BaAg2NbS4 (#23) / PBEsol (remark: without LO-TO splitting) / ω_max(Γ) 381 cm⁻¹